DFT results

crystal & symmetry & system & functional & remark & phonon thermal conductivity at 200 K [W m⁻¹ K⁻¹] & phonon thermal conductivity at 400 K [W m⁻¹ K⁻¹] & phonon thermal conductivity at 600 K [W m⁻¹ K⁻¹] \\
\hline
zincblende GeSi & #216 & Au interstitial, ordered host, 1×10²⁰ defects per cm³ in charge state +1, excluding free-carrier scattering & HSE06 (partly with r2SCAN force constants) + T-matrix and Boltzmann transport & the same calculation in r2SCAN missed its lab check on dopants that give free carriers; may not be converged in the phonon mesh; the real, disordered material conducts heat much less well; rough, as an atom is too loosely held to be harmonic & 37.4 & 25.0 & 20.2 \\
β-Ga2O3 & C2/m & Na on Ga's site, octahedral Ga site, neutral, 1e20 defects/cm³, averaged over directions & r2SCAN + T-matrix and Boltzmann transport & this method missed its lab check; rough, as an atom is too loosely held to be harmonic & 14.0 & 8.62 & 6.33 \\
OZn & - & Rh substituting for Zn, defect conc. 1E20/cm³, zero charge, 3 unpaired e⁻, directional avg. & r2SCAN + T-matrix and Boltzmann transport & this method missed its lab check; leaves out scattering by the defect's spin or reorientation & 45.7 & 23.5 & 15.4 \\
AlAs & - & P interstitial, 1×10²⁰ cm⁻³ of defects in the -1 charge state, neglecting phonon-carrier scattering & r2SCAN + T-matrix and Boltzmann transport & this method missed its lab check on dopants that give free carriers; the defect's scattering is probably a little low & 41.4 & 25.6 & 19.2 \\
alpha-Al2O3 & R-3c & interstitial Ni, neutral, 1e20 defects/cm³, averaged over directions & r2SCAN + T-matrix and Boltzmann transport & this method missed its lab check & 37.1 & 19.7 & 13.9 \\
β-Si3N4 & P63/m & interstitial Au, charge +1, no free-carrier scattering, 1e20 defects/cm³, averaged over directions & r2SCAN + T-matrix and Boltzmann transport & this method missed its lab check on dopants that give free carriers; the defect's scattering is probably a little low; this method makes the pure crystal's conductivity far too high & 163 & 88.6 & 59.1 \\
4H-CSi & #186 & Pd substituting for C, 4H structure, h site of the C sublattice, 1e20 uncharged defects per cm³, mean over all directions & PBEsol (partly with r2SCAN force constants) + T-matrix and Boltzmann transport & the same calculation in r2SCAN missed its lab check; from a small supercell, whose images affect the defect strongly & 178 & 98.9 & 72.8 \\
Si & - & K substitutional, charge state 0, 1 unpaired spin, K displaced from the lattice site, defect density 1e20 cm⁻³ & PBEsol (partly with r2SCAN force constants) + T-matrix and Boltzmann transport & the same calculation in r2SCAN missed its lab check; leaves out scattering by the defect's spin or reorientation; from a small supercell, whose images affect the defect strongly; rough, as an atom is too loosely held to be harmonic; rough, as it relaxed to another structure than r2SCAN's; that move may be an artifact of one k-point; sensitive to a small gap between the defect's levels & 51.0 & 31.6 & 23.9 \\
ZnInGaO4 & R3m & Au on In's site, ordered model, neutral, 1e20 defects/cm³, averaged over directions & PBEsol (partly with r2SCAN force constants) + T-matrix and Boltzmann transport & the same calculation in r2SCAN missed its lab check; the real, disordered material conducts heat much less well & 31.1 & 14.1 & 9.21 \\
cubic In$_{2}$O$_{3}$ & - & Mo substituting for In, C2-symmetric In site, q = +2, 1 unpaired electron(s), no free-carrier scattering, 1×10²⁰ cm⁻³ & r2SCAN + T-matrix and Boltzmann transport & this method missed its lab check on dopants that give free carriers; the defect's scattering is probably a little low; leaves out scattering by the defect's spin or reorientation & 19.7 & 8.95 & 6.05 \\
wurtzite GaN & P63mc & interstitial B, charge +1, no free-carrier scattering, 1e20 defects/cm³, averaged over directions & r2SCAN + T-matrix and Boltzmann transport & this method missed its lab check on dopants that give free carriers; the defect's scattering is probably a little low & 179 & 95.7 & 68.5 \\
cassiterite (O$_{2}$Sn) & - & Mg substituting for Sn, orientation-averaged, 1E20 defects/cm3, defect charge -1 e, 1 unpaired e⁻, free-carrier scattering not included & HSE06 (partly with r2SCAN force constants) + T-matrix and Boltzmann transport & the same calculation in r2SCAN missed its lab check on dopants that give free carriers; the defect's scattering is probably a little low; leaves out scattering by the defect's spin or reorientation; the change in the bonds probably reaches beyond the atoms calculated & 48.0 & 25.6 & 17.5 \\